DFT results

Task: estimate the r2SCAN+D3(BJ) result for K2NaVO8 in I-42m.
Answer: mean electronic relative permittivity 2.911 and long-wavelength refractive index (mean over directions) 1.706

Q: What does DFT-PBEsol give for BaWSe4 in I41/amd (ε_biax = +2% in the (001) plane, all other strains zero) (remark: doubtful)?
A: The mean electronic relative permittivity is 5.589 and the long-wavelength refractive index (mean over directions) is 2.364.

Q: What does DFT (LDA) give for Rh3P3ICl5 in P31m (remark: doubtful)?
A: The mean electronic relative permittivity is 8.196 and the long-wavelength refractive index (mean over directions) is 2.863.

Task: estimate the EV93 result for BaGa2O4 (barium gallate) in I41/a.
Answer: mean electronic relative permittivity 4.136, long-wavelength refractive index (mean over directions) 2.034 and birefringence (extraordinary less ordinary index) 0.103

Q: What does DFT-r2SCAN give for LiAg2Ga3O6 in C2/m?
A: The mean electronic relative permittivity is 4.581 and the long-wavelength refractive index (mean over directions) is 2.140.

Task: estimate the AK13 result for MgGaAlSe2Te2 in P1.
Answer: mean electronic relative permittivity 5.407 and long-wavelength refractive index (mean over directions) 2.325

Q: What does DFT-PBEsol give for In2Al5As4P3 in R3m (ε_biax = -1% in the (0001) plane) (remark: doubtful)?
A: The mean electronic relative permittivity is 9.781 and the long-wavelength refractive index (mean over directions) is 3.127.

Q: What does DFT-PBEsol give for BaSrTa2N2O4 in I4mm (remark: doubtful)?
A: The mean electronic relative permittivity is 6.176 and the long-wavelength refractive index (mean over directions) is 2.485.